Computed values

With PBEsol ΔSCF on r2SCAN geometries, we obtain for an Al atom (bonded to 5 O at 1.80 to 1.93 Å; 3.0 Å into the amorphous Al2O3 from the electrode's outer plane) in a stack of W(110)/a-Al₂O₃/W(110) stack with 6.2 extra O atoms per nm² (remark: atoms' shifts narrowly missed their lab check; one small model of the interface; the stack has a lower, rebuilt form; the shift's zero is unsure by a few tenths of an eV; the frozen core made Al's shifts 12% off in test molecules) an Al 2p binding energy shift relative to the average in amorphous Al₂O₃ at 3 to 5.5 Å from the metal of -0.52 eV, an initial-state Al 2p binding-energy shift, referenced to the average in the a-Al₂O₃ at 3–5.5 Å from the metal of -0.38 eV and a final-state screening component of the Al 2p XPS shift relative to the mean line 3–5.5 Å into the amorphous Al₂O₃ from the metal of -0.14 eV.